We ran DFT-HSE06 on In6PSb5 (C222) and found that its theoretical band gap is 0.31 eV.

When TaNiGa (F-43m) (-2% equibiaxial strain in (001)) is calculated with PBEsol+DMFT, the maximum long-time d-shell magnetic moment in the paramagnetic phase is 0.000 Bohr magnetons and the max. instantaneous d moment is 1.052 Bohr magnetons.

When MgTiF6 (Fm-3m) is calculated with DFT-HSE06, the theoretical smallest valence-to-conduction band gap at the same k-point is 6.843 eV.

We ran DFT-HSE06 on InCu (P63/mmc) (at 5 GPa) and found that its average volume per atom is 18.1 Å3/atom.